crystal & space group & system & method & remark & energy of substitution [eV] \\
\hline
TiVInC & P-3m1 & Sn substituting for In, 1 in every 8 substituted & LDA & doubtful: it includes the strain energy of another functional's geometry & -0.04 \\